Calculated properties

binary-encounter-Bethe (BEB) theory on G0W0 levels//ωB97X-D3(BJ) run on gaseous SO2, name: sulfur dioxide (remark: not checked against measurements) finished: electron-impact ionisation rate coefficient for Maxwellian electrons at kT = 2 eV = 3.7e-17 m³/s, electron-impact ionisation rate coefficient for Maxwellian electrons at kT = 3 eV = 4.7e-16 m³/s, electron-impact ionisation rate coefficient for Maxwellian electrons at kT = 5 eV = 4.3e-15 m³/s, electron-impact ionisation rate coefficient for Maxwellian electrons at kT = 10 eV = 2.9e-14 m³/s
binary-encounter-Bethe (BEB) theory on G0W0 levels//ωB97X-D3(BJ) run on gaseous GeFI2, name: fluorodiiodogermyl radical (remark: not checked against measurements) finished: electron-impact ionisation rate coefficient for Maxwellian electrons at kT = 2 eV = 6.7e-16 m³/s, electron-impact ionisation rate coefficient for Maxwellian electrons at kT = 3 eV = 5e-15 m³/s, electron-impact ionisation rate coefficient for Maxwellian electrons at kT = 5 eV = 2.8e-14 m³/s, electron-impact ionisation rate coefficient for Maxwellian electrons at kT = 10 eV = 1.3e-13 m³/s
binary-encounter-Bethe (BEB) theory on Hartree-Fock orbitals with an ωB97M-V threshold run on gaseous Te(NH2)(NEt2), name: amido(diethylamido)tellurium (remark: not checked against measurements) finished: electron-impact ionisation rate coefficient for Maxwellian electrons at kT = 2 eV = 9.7e-16 m³/s, electron-impact ionisation rate coefficient for Maxwellian electrons at kT = 3 eV = 5.9e-15 m³/s, electron-impact ionisation rate coefficient for Maxwellian electrons at kT = 5 eV = 3.2e-14 m³/s, electron-impact ionisation rate coefficient for Maxwellian electrons at kT = 10 eV = 1.5e-13 m³/s
binary-encounter-Bethe (BEB) theory on G0W0 levels//ωB97X-D3(BJ) run on gaseous SiCl(NH2), name: amidochlorosilicon (remark: not checked against measurements) finished: electron-impact ionisation rate coefficient for Maxwellian electrons at kT = 2 eV = 3.3e-16 m³/s, electron-impact ionisation rate coefficient for Maxwellian electrons at kT = 3 eV = 2.6e-15 m³/s, electron-impact ionisation rate coefficient for Maxwellian electrons at kT = 5 eV = 1.6e-14 m³/s, electron-impact ionisation rate coefficient for Maxwellian electrons at kT = 10 eV = 7.5e-14 m³/s
binary-encounter-Bethe (BEB) theory on G0W0 levels//ωB97X-D3(BJ) run on gaseous HfCpMe, name: (cyclopentadienyl)(methyl)hafnium (remark: not checked against measurements; spin-contaminated) finished: electron-impact ionisation rate coefficient for Maxwellian electrons at kT = 2 eV = 2.7e-15 m³/s, electron-impact ionisation rate coefficient for Maxwellian electrons at kT = 3 eV = 1.2e-14 m³/s, electron-impact ionisation rate coefficient for Maxwellian electrons at kT = 5 eV = 5.1e-14 m³/s, electron-impact ionisation rate coefficient for Maxwellian electrons at kT = 10 eV = 2e-13 m³/s
binary-encounter-Bethe (BEB) theory on G0W0 levels//ωB97X-D3(BJ) run on gaseous Co(C2H4), name: (ethylene)cobalt (remark: not checked against measurements; a ground state's spin is unsure; spin-contaminated) finished: electron-impact ionisation rate coefficient for Maxwellian electrons at kT = 2 eV = 1.1e-15 m³/s, electron-impact ionisation rate coefficient for Maxwellian electrons at kT = 3 eV = 5.1e-15 m³/s, electron-impact ionisation rate coefficient for Maxwellian electrons at kT = 5 eV = 2.2e-14 m³/s, electron-impact ionisation rate coefficient for Maxwellian electrons at kT = 10 eV = 8.6e-14 m³/s
binary-encounter-Bethe (BEB) theory on Hartree-Fock orbitals with an ωB97M-V threshold run on gaseous RhBr3, name: rhodium tribromide (remark: not checked against measurements; a ground state's spin is unsure) finished: electron-impact ionisation rate coefficient for Maxwellian electrons at kT = 2 eV = 5.5e-16 m³/s, electron-impact ionisation rate coefficient for Maxwellian electrons at kT = 3 eV = 4.4e-15 m³/s
binary-encounter-Bethe (BEB) theory on G0W0 levels//ωB97X-D3(BJ) run on gaseous NHCl2, name: dichloroamine (remark: not checked against measurements) finished: electron-impact ionisation rate coefficient for Maxwellian electrons at kT = 2 eV = 1.7e-16 m³/s, electron-impact ionisation rate coefficient for Maxwellian electrons at kT = 3 eV = 1.6e-15 m³/s, electron-impact ionisation rate coefficient for Maxwellian electrons at kT = 5 eV = 1.1e-14 m³/s, electron-impact ionisation rate coefficient for Maxwellian electrons at kT = 10 eV = 6.1e-14 m³/s